{"formula": "ZnHfN2", "sg": "P3m1", "case": "(11-20) surface, 6.5 Å film", "xc": "HSE06 hybrid DFT", "surface energy σ [J/m2]": 1.6}